Computed values

Formula  Symmetry  System  Method  Remark  Result
ScCuTe2  C2/m  -  r2SCAN + SOC  The undoped crystal's own electrons and holes change the coefficient by 10 μV/K or more up to 10¹⁸ per cm³ at 300 K, up to 10¹⁹ at 600 K and up to 10²⁰ at 900 K, and the second set's often at heavier doping and lower temperature too. Those values hang on the gap, and on giving electrons and holes the same relaxation time. r2SCAN usually makes a gap too narrow. HSE06 gives these bands a gap of 0.48 eV  undoped electrical conductivity over relaxation time along the best-conducting direction at 300 K 0.22 ×10¹⁸ per Ω m s; undoped electrical conductivity over relaxation time along the best-conducting direction at 600 K 1.9 ×10¹⁸ per Ω m s; undoped electrical conductivity over relaxation time along the best-conducting direction at 900 K 5.3 ×10¹⁸ per Ω m s; undoped electrical conductivity over relaxation time along the second principal axis at 300 K 0.21 ×10¹⁸ per Ω m s; undoped electrical conductivity over relaxation time along the second principal axis at 600 K 1.6 ×10¹⁸ per Ω m s; undoped electrical conductivity over relaxation time along the second principal axis at 900 K 4.6 ×10¹⁸ per Ω m s
LiC2HO4·H2O  P1  -  r2SCAN+rVV10  -  E_above_hull 49 meV atom⁻¹; atomisation energy per atom 4.81 eV atom⁻¹; D_calc 1.95 g/cc
Ca3SbBO3  P63/mmc  -  r²SCAN  -  static dielectric constant κ 12.5
D022 Al3Hf  I4/mmm  -  PBEsol + SOC  -  ħω_ph at 50% of cumulative ρ(77 K) 16 meV
InBa3Se4Cl  I4/mcm  -  HSE06  -  optical dielectric constant 5.12; refr. index 2.26; birefringence 0.101; below-bandgap Fresnel reflectance 0.150; αe 38.0 Å³ per formula unit
sudovikovite (PtSe2)  -  300 K  r2SCAN+rVV10  -  median phonon group velocity (heat-carrying modes, κ_max direction) 2.1 km/s; median τph (heat carriers, highest-κ direction) 27 ps
Nb2Sr3Li6O11  Pmma  300 K  r²SCAN  -  phonon frequency below which 50% of the heat is carried for a grain size of 100 nm 68 1/cm; phonon frequency below which 90% of the heat is carried for a grain size of 100 nm 197 1/cm
In2YbSe4  Cccm  -  r2SCAN + SOC  The undoped crystal's own electrons and holes change the coefficient by 10 μV/K or more up to 10²¹ per cm³ at 300 K, up to 10²¹ at 600 K and up to 10²¹ at 900 K, and the second set's often at heavier doping and lower temperature too. Those values, of which some even have their sign reversed, hang on the overlap, and on giving electrons and holes the same relaxation time. r2SCAN can close a real gap. HSE06 gives these bands a gap of 0.88 eV; The holes are so heavy that they may hop rather than move in bands, which the calculation assumes  intrinsic Seebeck coefficient along the c axis at 300 K -82 uV/K; intrinsic Seebeck coefficient along the c axis at 600 K -55 uV/K; intrinsic Seebeck coefficient along the c axis at 900 K -63 uV/K
AlInCu2S4  I-4  -  r2SCAN + SOC  The undoped crystal's own electrons and holes change the coefficient by 10 μV/K or more up to 10¹⁸ per cm³ at 900 K, and the second set's often at heavier doping and lower temperature too. Those values hang on the gap, and on giving electrons and holes the same relaxation time. r2SCAN usually makes a gap too narrow. HSE06 gives these bands a gap of 2.06 eV  undoped thermopower S at 900 K with relaxation time inversely proportional to the DOS -604 uV/K
RbGe3NbO9  P-6c2  -  r²SCAN  -  shortest Ge–O bond length 1.73 angstrom; shortest Nb–O bond length 1.98 angstrom; shortest Rb–O bond length 3.01 angstrom
Al2Sr5As6  Pbam  -  r2SCAN+rVV10  -  u_rms(Sr) along a at 298 K 0.095 angstrom; square root of the b-axis mean-square displacement of Sr at 298 K 0.099 angstrom; rms displacement of Sr along c at 298 K 0.099 angstrom; u_rms(Al) along a at 298 K 0.096 angstrom; square root of the b-axis mean-square displacement of Al at 298 K 0.099 angstrom; rms displacement of Al along c at 298 K 0.090 angstrom
BaSe2  C2/c  conduction electrons  r2SCAN + SOC  The undoped crystal's own electrons and holes change the coefficient by 10 μV/K or more up to 10¹⁸ per cm³ at 900 K, and the second set's often at heavier doping and lower temperature too. Those values hang on the gap, and on giving electrons and holes the same relaxation time. r2SCAN usually makes a gap too narrow. HSE06 gives these bands a gap of 1.58 eV  Seebeck coefficient at 600 K and a carrier concentration of 1e+18 cm⁻³ -710 uV/K; Seebeck coefficient at 600 K and a carrier concentration of 1e+19 cm⁻³ -512 uV/K; Seebeck coefficient at 600 K and a carrier concentration of 1e+20 cm⁻³ -315 uV/K; Seebeck coefficient at 600 K and a carrier concentration of 1e+21 cm⁻³ -115 uV/K
AlIrRuTi  F-43m  -  r²SCAN  -  ωLO,max 347 1/cm
Cu2CdGeTe4  I-42m  at 300 K  r2SCAN+rVV10  -  κL,a 5.3 W/(m K); κL along b 5.3 W/(m K); lattice thermal conductivity κl in the c direction 4.0 W/(m K)
MgKAs  P4/nmm  300 K  r2SCAN+rVV10  -  median phonon group velocity (heat-carrying modes, κ_max direction) 2.0 km/s; median τph (heat carriers, highest-κ direction) 9.2 ps
Mg2BaSb2  P-3m1  conduction electrons  HSE06 + SOC  -  Seebeck coefficient at 300 K and a carrier concentration of 1e+18 cm⁻³ -515 uV/K; Seebeck coefficient at 300 K and a carrier concentration of 1e+19 cm⁻³ -318 uV/K; Seebeck coefficient at 300 K and a carrier concentration of 1e+20 cm⁻³ -140 uV/K; Seebeck coefficient at 300 K and a carrier concentration of 1e+21 cm⁻³ -36 uV/K